Simulation summary

formula & system & method & remark & result \\
\hline
amorphous GeS2 & one HF molecule, at one cell's lowest site, centred 3.04 Å from the nearest atom of the undisturbed glass, closest contacts H to S 2.14 Å and H to Ge 3.05 Å, at rest & r2SCAN+rVV10 & a learned potential made the glass & highest harmonic frequency of the guest (host atoms fixed) 3480 cm-1; 2nd highest harmonic frequency of the guest (host atoms fixed) 610 cm-1; harmonic wavenumber ν̃ of the 3rd highest guest mode in a rigid glass matrix 530 cm-1; 4th highest harmonic normal-mode frequency of the gas species with the glass network fixed 150 cm-1; 5th highest harmonic normal-mode frequency of the gas species with the glass network fixed 80 cm-1; 6th highest harmonic normal-mode frequency of the gas species with the glass network fixed 30 cm-1 \\
TiSi$_2$O$_6$ glass & one NH3 molecule, at one cell's bottleneck, in a ring of 1 Ti, 7 Si and 8 O atoms, centred 1.71 Å from the nearest atom of the undisturbed glass, closest contact H to O 1.98 Å, at the transition state & r2SCAN+rVV10 & a learned potential made the glass; a lower path may be missing & highest harmonic frequency of the guest (host atoms fixed) 3680 cm-1; 2nd highest harmonic frequency of the guest (host atoms fixed) 3620 cm-1; harmonic wavenumber ν̃ of the 3rd highest guest mode in a rigid glass matrix 3480 cm-1; 4th highest harmonic normal-mode frequency of the gas species with the glass network fixed 1640 cm-1; 5th highest harmonic normal-mode frequency of the gas species with the glass network fixed 1630 cm-1; 6th highest harmonic normal-mode frequency of the gas species with the glass network fixed 1120 cm-1 \\
As$_2$Se$_3$ glass & one He atom, at one cell's bottleneck, centred 2.47 Å from the nearest atom of the undisturbed glass, closest contact He to As 2.77 Å, at the transition state & r2SCAN+rVV10 & a learned potential made the glass & highest harmonic frequency of the guest (host atoms fixed) 350 cm-1; 2nd highest harmonic frequency of the guest (host atoms fixed) 240 cm-1 \\
non-crystalline SiO$_2$ of normal mass density from a bond-switching simulation & one Xe atom, at one cell's bottleneck, in a ring of 7 Si and 7 O atoms, centred 2.21 Å from the nearest atom of the undisturbed glass, closest contact Xe to O 2.74 Å, at the transition state & r2SCAN+rVV10 & the glass is a bond-switching model & highest harmonic frequency of the guest (host atoms fixed) 150 cm-1; 2nd highest harmonic frequency of the guest (host atoms fixed) 130 cm-1 \\
HfO$_2$ glass & one triplet O2 molecule, at one cell's lowest site, centred 2.08 Å from the nearest atom of the undisturbed glass, closest contact O to O 2.29 Å, at rest & r2SCAN+rVV10 & a learned potential made the glass; bonds of the glass change; the search can miss sites where the gas takes an electron or reacts; the gas is partly an ion, which semilocal DFT favours & highest harmonic frequency of the guest (host atoms fixed) 1370 cm-1; 2nd highest harmonic frequency of the guest (host atoms fixed) 350 cm-1; harmonic wavenumber ν̃ of the 3rd highest guest mode in a rigid glass matrix 290 cm-1; 4th highest harmonic normal-mode frequency of the gas species with the glass network fixed 230 cm-1; 5th highest harmonic normal-mode frequency of the gas species with the glass network fixed 220 cm-1; 6th highest harmonic normal-mode frequency of the gas species with the glass network fixed 150 cm-1 \\
Y$_2$Si$_2$O$_7$ glass & one He atom, at one cell's bottleneck, in a ring of 2 Y, 2 Si and 4 O atoms, centred 1.42 Å from the nearest atom of the undisturbed glass, closest contact He to O 2.04 Å, at the transition state & r2SCAN+rVV10 & a learned potential made the glass; bonds of the glass change & highest harmonic frequency of the guest (host atoms fixed) 810 cm-1; 2nd highest harmonic frequency of the guest (host atoms fixed) 360 cm-1 \\
borosilicate glass with an atomic ratio B:Si = 4:15 (modeled as Si$_{30}$B$_8$O$_{72}$) & one NH3 molecule, at one cell's lowest site, centred 2.13 Å from the nearest atom of the undisturbed glass, closest contact N to B 1.64 Å, at rest & r2SCAN+rVV10 & the glass is a bond-switching model & 7th highest harmonic normal-mode frequency of the gas species with the glass network fixed 860 cm-1; 8th highest harmonic normal-mode frequency of the gas species with the glass network fixed 830 cm-1; 9th highest harmonic normal-mode frequency of the gas species with the glass network fixed 490 cm-1; 10th highest harmonic normal-mode frequency of the gas species with the glass network fixed 280 cm-1; 11th highest harmonic normal-mode frequency of the gas species with the glass network fixed 250 cm-1; 12th highest harmonic normal-mode frequency of the gas species with the glass network fixed 200 cm-1 \\
Si-rich hydrogenated amorphous silicon nitride (a-SiN:H, 13 at.% H, Si$_{52}$N$_{56}$H$_{16}$ supercell) & one H2 molecule, at one cell's lowest site, centred 2.18 Å from the nearest atom of the undisturbed glass, closest contact H to H 2.05 Å, at rest & r2SCAN+rVV10 & the glass is a bond-switching model & highest harmonic frequency of the guest (host atoms fixed) 4310 cm-1; 2nd highest harmonic frequency of the guest (host atoms fixed) 440 cm-1; harmonic wavenumber ν̃ of the 3rd highest guest mode in a rigid glass matrix 350 cm-1; 4th highest harmonic normal-mode frequency of the gas species with the glass network fixed 340 cm-1; 5th highest harmonic normal-mode frequency of the gas species with the glass network fixed 320 cm-1; 6th highest harmonic normal-mode frequency of the gas species with the glass network fixed 180 cm-1 \\
Nb$_2$O$_5$ glass & one N2 molecule, at one cell's lowest site, centred 2.4 Å from the nearest atom of the undisturbed glass, closest contact N to O 2.61 Å, at rest & r2SCAN+rVV10 & a learned potential made the glass & highest harmonic frequency of the guest (host atoms fixed) 2490 cm-1; 2nd highest harmonic frequency of the guest (host atoms fixed) 230 cm-1; harmonic wavenumber ν̃ of the 3rd highest guest mode in a rigid glass matrix 220 cm-1; 4th highest harmonic normal-mode frequency of the gas species with the glass network fixed 210 cm-1; 5th highest harmonic normal-mode frequency of the gas species with the glass network fixed 150 cm-1; 6th highest harmonic normal-mode frequency of the gas species with the glass network fixed 90 cm-1 \\
Hf$_2$Si$_2$O$_5$N$_2$ glass & one He atom, at one cell's bottleneck, in a ring of 2 Hf, 2 Si, 2 N and 2 O atoms, centred 1.84 Å from the nearest atom of the undisturbed glass, closest contact He to O 2.06 Å, at the transition state & r2SCAN+rVV10 & a learned potential made the glass & highest harmonic frequency of the guest (host atoms fixed) 810 cm-1; 2nd highest harmonic frequency of the guest (host atoms fixed) 610 cm-1 \\
MgAl$_2$O$_4$ glass & one H2 molecule, at one cell's bottleneck, in a ring of 4 Al, 1 Mg and 5 O atoms, centred 1.55 Å from the nearest atom of the undisturbed glass, closest contact H to O 1.89 Å, at the transition state & r2SCAN+rVV10 & a learned potential made the glass & highest harmonic frequency of the guest (host atoms fixed) 4340 cm-1; 2nd highest harmonic frequency of the guest (host atoms fixed) 1110 cm-1; harmonic wavenumber ν̃ of the 3rd highest guest mode in a rigid glass matrix 640 cm-1; 4th highest harmonic normal-mode frequency of the gas species with the glass network fixed 610 cm-1; 5th highest harmonic normal-mode frequency of the gas species with the glass network fixed 460 cm-1 \\
amorphous Si$_{40}$O$_{70}$ (SiOₓ, x = 1.75) & one NH3 molecule, at one cell's bottleneck, in a ring of 8 Si and 7 O atoms, centred 2.39 Å from the nearest atom of the undisturbed glass, closest contact H to O 1.98 Å, at the transition state & r2SCAN+rVV10 & the glass is a bond-switching model & highest harmonic frequency of the guest (host atoms fixed) 3620 cm-1; 2nd highest harmonic frequency of the guest (host atoms fixed) 3590 cm-1; harmonic wavenumber ν̃ of the 3rd highest guest mode in a rigid glass matrix 3470 cm-1; 4th highest harmonic normal-mode frequency of the gas species with the glass network fixed 1660 cm-1; 5th highest harmonic normal-mode frequency of the gas species with the glass network fixed 1640 cm-1; 6th highest harmonic normal-mode frequency of the gas species with the glass network fixed 1070 cm-1 \\
HfAl$_2$O$_5$ glass & one Kr atom, at one cell's lowest site, centred 2.19 Å from the nearest atom of the undisturbed glass, closest contact Kr to O 2.75 Å, at rest & r2SCAN+rVV10 & a learned potential made the glass & highest harmonic frequency of the guest (host atoms fixed) 160 cm-1; 2nd highest harmonic frequency of the guest (host atoms fixed) 150 cm-1; harmonic wavenumber ν̃ of the 3rd highest guest mode in a rigid glass matrix 80 cm-1 \\
Ga$_2$O$_3$ glass & one Kr atom, at one cell's bottleneck, in a ring of 5 Ga and 5 O atoms, centred 1.58 Å from the nearest atom of the undisturbed glass, closest contact Kr to Ga 2.58 Å, at the transition state & r2SCAN+rVV10 & a learned potential made the glass; bonds of the glass change; a lower path may be missing & highest harmonic frequency of the guest (host atoms fixed) 240 cm-1; 2nd highest harmonic frequency of the guest (host atoms fixed) 150 cm-1 \\
amorphous La2Si2O7 & one Ar atom, at one cell's bottleneck, in a ring of 4 La, 1 Si and 5 O atoms, centred 1.68 Å from the nearest atom of the undisturbed glass, closest contact Ar to O 2.60 Å, at the transition state & r2SCAN+rVV10 & a learned potential made the glass; bonds of the glass change; one of the path's saddles is unconfirmed, so the barrier may be too low & highest harmonic frequency of the guest (host atoms fixed) 270 cm-1; 2nd highest harmonic frequency of the guest (host atoms fixed) 180 cm-1 \\
ZnSnO$_3$ glass & one H2 molecule, at one cell's lowest site, centred 2.42 Å from the nearest atom of the undisturbed glass, closest contact H to O 2.18 Å, at rest & r2SCAN+rVV10 & a learned potential made the glass; for the intact gas, which may also react with the glass & highest harmonic frequency of the guest (host atoms fixed) 4260 cm-1; 2nd highest harmonic frequency of the guest (host atoms fixed) 610 cm-1; harmonic wavenumber ν̃ of the 3rd highest guest mode in a rigid glass matrix 540 cm-1; 4th highest harmonic normal-mode frequency of the gas species with the glass network fixed 530 cm-1; 5th highest harmonic normal-mode frequency of the gas species with the glass network fixed 410 cm-1; 6th highest harmonic normal-mode frequency of the gas species with the glass network fixed 370 cm-1 \\